crystal  space group  method  remark  result
Cu₃In₂AlO₆  C2/m  DFT-PBE  -  volume per atom 12.9 Å³/atom
InGa2AlSe6  R3  DFT-PBE  doubtful  density of states within about 0.2 eV of the Fermi energy 0.019 states/eV per atom